Simulation summary

## Cd2SiGeP2Bi2 (space group C2)
PBEsol results
Hill-averaged shear modulus GH: 20.42 GPa
VRH Young's modulus: 54.17 GPa
highest zone-center phonon frequency of the computed cell: 407.3 cm⁻¹
mixing enthalpy with respect to I212121 CdGePBi and I212121 CdSiPBi: -1.110 meV per atom
ν_VRH: 0.327
vL (polycrystal): 3.561 km/s

## CdCl₃Cs₂I (space group I4mm, tetragonal)
PBEsol results
Hill-averaged shear modulus GH: 6.07 GPa
VRH Young's modulus: 16.04 GPa
elastic stiffness c11: 33.24 GPa
elastic stiffness c12: 9.92 GPa
elastic stiffness c13: 7.91 GPa

## AgBrI₃Na₃ (space group Pm3̄m, cubic)
vdW-DF-cx results
Hill-averaged shear modulus GH: 11.20 GPa
VRH Young's modulus: 28.96 GPa
elastic stiffness c11: 48.11 GPa
elastic stiffness c12: 10.88 GPa
elastic stiffness c44: 7.87 GPa

## In₂NSc₂ (space group R3̄m, rhombohedral)
MACE-MPA-0 (machine-learned potential) results
Hill-averaged shear modulus GH: 27.89 GPa
VRH Young's modulus: 75.23 GPa
elastic stiffness c11: 154.4 GPa
elastic stiffness c12: 49.57 GPa
elastic stiffness c13: 38.15 GPa
elastic stiffness c33: 185.0 GPa

## InLaO₃ (space group Imma, orthorhombic)
PBEsol results
Hill-averaged shear modulus GH: 48.65 GPa
VRH Young's modulus: 131.4 GPa
ν_VRH: 0.351
vL (polycrystal): 5.441 km/s
aggregate shear-wave velocity VS: 2.608 km/s

## IrCuGa4 (space group I422)
PET-OMat-S (machine-learned potential) results
Hill-averaged shear modulus GH: 25.64 GPa
VRH Young's modulus: 71.41 GPa
elastic stiffness c11: 139.4 GPa
elastic stiffness c12: 109.7 GPa
elastic stiffness c13: 79.11 GPa
elastic stiffness c33: 182.1 GPa

## Li₂S₂SeSi (space group Cc, monoclinic)
SevenNet-l3i5 (machine-learned potential) results
Hill-averaged shear modulus GH: 13.35 GPa
VRH Young's modulus: 34.50 GPa
highest zone-center phonon frequency of the computed cell: 553.9 cm⁻¹
mixing enthalpy with respect to Cc Li₂SiSe₃ and Cc Li₂SiS₃: -6.553 meV per atom
ν_VRH: 0.292
vL (polycrystal): 4.357 km/s

## AlGaYZn₂ (space group Imm2, orthorhombic)
MACE-MPA-0 (machine-learned potential) results
Hill-averaged shear modulus GH: 47.31 GPa
VRH Young's modulus: 118.6 GPa
ν_VRH: 0.254
vL (polycrystal): 5.025 km/s
aggregate shear-wave velocity VS: 2.887 km/s
θD^el: 360.9 K

## Co₂PSiY (space group I4mm, tetragonal)
SevenNet-l3i5 (machine-learned potential) results
Hill-averaged shear modulus GH: 65.87 GPa
VRH Young's modulus: 171.3 GPa
elastic stiffness c11: 232.9 GPa
elastic stiffness c12: 94.87 GPa
elastic stiffness c13: 107.1 GPa
elastic stiffness c33: 202.3 GPa

## Ca₇MgSi₄ (space group P4̄3m, cubic)
PBEsol results
Hill-averaged shear modulus GH: 24.21 GPa
VRH Young's modulus: 60.44 GPa
highest zone-center phonon frequency of the computed cell: 253.9 cm⁻¹
mixing enthalpy with respect to Fm3̄m Mg₂Si and Fm3̄m Ca₂Si: 11.76 meV per atom
ν_VRH: 0.248
vL (polycrystal): 5.991 km/s

## CSc₃ (space group R3̄c, rhombohedral)
SevenNet-0 (machine-learned potential) results
Hill-averaged shear modulus GH: 24.16 GPa
VRH Young's modulus: 65.48 GPa
elastic stiffness c11: 102.8 GPa
elastic stiffness c12: 51.28 GPa
elastic stiffness c13: 63.94 GPa
elastic stiffness c33: 121.2 GPa

## Li3YP2 (space group P-3m1)
PET-OMAD-S (machine-learned potential) results
Hill-averaged shear modulus GH: 51.64 GPa
VRH Young's modulus: 121.9 GPa
elastic stiffness c11: 142.0 GPa
elastic stiffness c12: 28.20 GPa
elastic stiffness c13: 24.69 GPa
elastic stiffness c33: 132.7 GPa

## CaGa₂PdSi (space group I4mm, tetragonal)
PET-OMat-S (machine-learned potential) results
Hill-averaged shear modulus GH: 29.47 GPa
VRH Young's modulus: 78.00 GPa
elastic stiffness c11: 92.30 GPa
elastic stiffness c12: 52.10 GPa
elastic stiffness c13: 63.40 GPa
elastic stiffness c33: 139.1 GPa

## Ca₄Ni (space group Pm3̄m, cubic)
MACE-MPA-0 (machine-learned potential) results
Hill-averaged shear modulus GH: 13.10 GPa
VRH Young's modulus: 33.05 GPa
elastic stiffness c11: 42.92 GPa
elastic stiffness c12: 13.21 GPa
elastic stiffness c44: 12.04 GPa
ν_VRH: 0.262

## AlAs₆GaIn₄ (space group P3m1, trigonal)
PET-OMAD-S+D3(BJ) (machine-learned potential) results
Hill-averaged shear modulus GH: 27.16 GPa
VRH Young's modulus: 71.22 GPa
elastic stiffness c11: 100.5 GPa
elastic stiffness c12: 49.91 GPa
elastic stiffness c13: 35.50 GPa
elastic stiffness c33: 123.6 GPa

## Cu₃O₆Sc₂Y (space group C2/m, monoclinic)
MACE-MPA-0 (machine-learned potential) results
Hill-averaged shear modulus GH: 38.70 GPa
VRH Young's modulus: 105.2 GPa
highest zone-center phonon frequency of the computed cell: 634.3 cm⁻¹
mixing enthalpy with respect to R3̄m ScCuO₂ and R3̄m YCuO₂: 16.84 meV per atom
ν_VRH: 0.359
vL (polycrystal): 6.184 km/s